compound & system & functional & remark & result \\
\hline
P vacancy near the interface between Al$_2$O$_3$ and In-terminated InP(001) & 4.9 Å into the InP from interface 2, the lower cation-terminated (001) face of InP against Al2O3, at a site bonded to 4 In & TASK & one site in one model; one charge is only metastable; the same calculation in HSE06 missed its lab check & (+3/+1) charge transition level above the VBM of InP -0.09 eV; (+2/+1) charge transition level above the VBM of InP -0.30 eV \\
P vacancy near the interface between HfO$_2$ and In-terminated InP(001) & 4.9 Å into the InP from interface 2, the lower cation-terminated (001) face of InP against HfO2, at a site bonded to 4 In & TASK & one site in one model; the same calculation in HSE06 missed its lab check & (+1/-1) charge transition level above the VBM of InP 0.68 eV; (-1/-2) charge transition level above the VBM of InP 1.70 eV \\